Computed values

CuZr<sub>2</sub>Sb<sub>3</sub> (copper zirconium antimonide) (P-4m2), As<sub>Sb</sub> (8-fold site), 1 in 12 / PBEsol / electronic density of states near the Fermi level (within about 0.4 eV): 0.566 states/eV per atom